Simulation summary

Formula, Symmetry, Case, Method, Remark, Result
VNbC2, P-6m2, -, PET-OMat-S (machine-learned potential), -, lowest optical phonon frequency at Γ (imaginary shown as negative) 196.4 cm⁻¹
Ba2ZrSnO6, Fm-3m, -, GGA-PBE, -, ΔE_f -2.76 eV/atom
Al2B3N5, C2, -, PBE0@PBE, -, calculated minimum vertical band gap 5.798 eV
TiSiC2, P3m1, (0001) in-plane biaxial strain of +1.5%, r2SCAN+rVV10, -, atomic volume 11.8 Å³/atom
TiTaCo6, P4/mmm, -1% strain applied along the [100] axis, GGA-PBEsol, -, electronic density of states near the Fermi level (within about 0.2 eV) 1.127 states/eV per atom; elastic strain energy 0.905 meV/atom; longitudinal stress in uniaxial tension (+) or compression (−) -2.430 GPa
CdSnO2, P4mm, -, r²SCAN, doubtful: it includes the strain energy of another functional's geometry, ΔE_f -1.14 eV/atom
ScGaB2N4, P-42m, +1.6% strain applied along the [110] axis, SCAN, -, calculated band-gap energy 2.63 eV
Cd4ZnSeS4, Cm, -, GGA-PBEsol, -, unit-cell edge length a 13.53 Å; b-axis length 4.066 Å; lattice parameter c 10.03 Å; ρ 4.993 g cm⁻³; mean nearest-neighbor separation 2.453 Å; β angle of the conventional unit cell 119.4 deg
Rb2AgSb, Cmcm, "+1.6% (100) biaxial strain, out-of-plane dimension fixed", HSE06@PBE, -, calculated band-gap energy 1.76 eV
GeSn2, P-3m1, at 3 gigapascals, PW91, -, electronic density of states near the Fermi level (within about 0.2 eV) 0.080 states/eV per atom
ilmenite cadmium metastannate, -, (11-20) in-plane biaxial strain of +4.5%, GGA-PBEsol, doubtful, harmonic average of the effective mass of holes over crystal directions 2.487 m_0; elastic strain energy 29.84 meV/atom
K4PbO4, P-1, at 0.5 GPa, r²SCAN, -, maximum first-shell O–neighbour separation r_max 2.093 Å; relative volume change -1.394 %